Simulation summary

crystal  case  theory  remark  result
the reaction AlCl3* → AlCl2* + Cl* on Al/Rh-terminated RhAl(110) precovered with 11.9 F per nm²  1.01 nm² cell  r2SCAN+rVV10//rev-vdW-DF2  the same calculation in rev-vdW-DF2 missed its lab check on clean surfaces' barriers; the surface itself rearranges; the layer rearranges into a lower form than its reference; an adsorbed state may be short-lived; it may split as it lands; counts from the reactant's rearranged layer; may include a further rebuilding of the surface  activation energy from the adsorbed reactant 0.05 eV
dissociation SiH3Cl* → SiH3* + Cl* on the mixed Ru/Si-terminated RuSi(110) surface (CsCl structure) precovered with 3.1 PF3 per nm²  simulation cell of 0.97 nm² in the surface plane  RPBE//rev-vdW-DF2  it may split as it lands; the barrier may be too high, as the path starts above the reactants' lowest state  activation energy from the adsorbed reactant 0.89 eV
the reaction SiH3CH3* → CH3* + SiH3* on Si-terminated NiSi2(111) precovered with 5.2 CH3 per nm²  1.15 nm² cell  RPBE//rev-vdW-DF2  the reactant is unbound in this method, so this means little  activation energy from the adsorbed reactant 2.31 eV
the reaction CO* → C* + O* on Al/Co-terminated CoAl(110) precovered with 6.6 AlCl per nm²  0.91 nm² cell  RPBE//rev-vdW-DF2  -  activation energy from the adsorbed reactant 2.54 eV; reverse Ea relative to isolated adsorbed products 1.52 eV; transition-state energy relative to that on the clean surface, both referenced to the gas phase 0.47 eV
the reaction CHCHCCHCHC* → CHCHCCH* + CHC* on Rh(100)  -  rev-vdW-DF2  this method missed its lab check  activation energy from the adsorbed reactant 1.04 eV
reaction Al(N(CH3)2)3Cl* → Al(N(CH3)2)2Cl* + N(CH3)2* on Al/Cu-terminated θ-CuAl2(101)  -  RPBE//rev-vdW-DF2  the surface itself rearranges; the barrier may be too low, as DFT didn't follow the whole path  activation energy from the adsorbed reactant 0.09 eV
reaction MoH2Cp2* → MoH2(cyclo[CCHCHCHCH])(Cp)* + H* on Si-terminated tetragonal MoSi2(112) precovered with 4.8 I per nm²  simulation cell of 1.65 nm² in the surface plane  rev-vdW-DF2  this method missed its lab check on clean surfaces' barriers; the surface itself rearranges; the layer rearranges into a higher form than its reference, and a lower one may exist  activation energy from the adsorbed reactant 0.90 eV; transition-state energy relative to that on the clean surface, both referenced to the gas phase 0.09 eV
reaction Ru(C2H5)Cp(CO)2* → Ru(C2H5)(CO)2* + (Cp)* on Ru(0001) precovered with 1.9 (Cp) per nm²  simulation cell of 1.59 nm² in the surface plane  optB88-vdW//rev-vdW-DF2  the same calculation in rev-vdW-DF2 missed its lab check on clean surfaces' barriers; DFT didn't follow the whole path  activation energy from the adsorbed reactant 0.97 eV; TS energy vs. gas-phase reactant -1.74 eV
the reaction Ni(CH2CHCH2)(Cp)* → Ni(CH2CCH2)(Cp)* + H* on Ni-terminated δ-Ni2Si(100) (axes b < a < c) precovered with 1.9 CH2CHCH2 per nm²  1.05 nm² cell  RPBE//rev-vdW-DF2  the layer rearranges into a higher form than its reference, and a lower one may exist; an adsorbate's ring lies on the surface, and has nearly left its metal; close to its periodic image, so may depend on the cell's size; DFT didn't follow the whole path; the reactant is unbound in this method, so this means little  activation energy from the adsorbed reactant 1.38 eV
reaction Rh(CH2CHCH2)* → Rh* + CH2CHCH2* on Si-terminated MnP-type RhSi(011) (axes b < a < c) precovered with 15.2 Si per nm²  simulation cell of 1.58 nm² in the surface plane  r2SCAN+rVV10//rev-vdW-DF2  the same calculation in rev-vdW-DF2 missed its lab check on clean surfaces' barriers; the saddle has no imaginary mode on a rigid slab; the surface itself rearranges  activation energy from the adsorbed reactant 0.82 eV; reverse Ea relative to isolated adsorbed products 0.91 eV
elementary step Ni(CH3)Cl* + * → NiCl* + CH3* on Al-terminated NiAl(100)  -  RPBE//rev-vdW-DF2  the saddle has no imaginary mode on a rigid slab  activation energy from the adsorbed reactant 0.45 eV
SiCl2CH3* → CH3* + SiCl2* on the Si-terminated HfSi(210) surface (b < c < a)  -  r2SCAN+rVV10//rev-vdW-DF2  the same calculation in rev-vdW-DF2 missed its lab check  activation energy from the adsorbed reactant 1.45 eV
the reaction Co(CO)4* → Co(CO)3* + CO* on Si-terminated CoSi2(111) precovered with 5.4 CH3 per nm²  1.12 nm² cell  r2SCAN+rVV10//rev-vdW-DF2  the same calculation in rev-vdW-DF2 missed its lab check on clean surfaces' barriers; the surface itself rearranges; only an estimate, as no saddle converged  activation energy from the adsorbed reactant 0.34 eV
surface reaction H2(ad) → 2 H(ad) on Ir(111) with coadsorbed cyclopentadienyl at 2.5 nm⁻²  simulation cell of 1.61 nm² in the surface plane  RPBE//rev-vdW-DF2  the saddle is mainly another motion than the bond's breaking  activation energy from the adsorbed reactant 0.38 eV; reverse Ea relative to isolated adsorbed products 0.97 eV; TS energy vs. gas-phase reactant 0.38 eV
elementary step Al(CH3)2Cl* → Al(CH3)2* + Cl* on the Al termination of Al3Ti(110) at 15.0 nm⁻² F precoverage  simulation cell of 1.4 nm² in the surface plane  optB88-vdW//rev-vdW-DF2  the same calculation in rev-vdW-DF2 missed its lab check on clean surfaces' barriers; the surface itself rearranges; the layer rearranges into a higher form than its reference, and a lower one may exist; the layer has a lower arrangement that the search missed; may include a further rebuilding of the surface; only an estimate, as no saddle converged  activation energy from the adsorbed reactant 0.00 eV
elementary step SiHI2* → SiI2* + H* on the Si termination of Mo3Si(110) at 5.9 nm⁻² O precoverage  simulation cell of 1.35 nm² in the surface plane  r2SCAN+rVV10//rev-vdW-DF2  the same calculation in rev-vdW-DF2 missed its lab check on clean surfaces' barriers; the layer rearranges into a higher form than its reference, and a lower one may exist  activation energy from the adsorbed reactant 0.95 eV